[rigid-ion Morse (force field)] Mg2Zn3O5 in R-3m, at 3 GPa: atomic volume = 9.1 Å^3/atom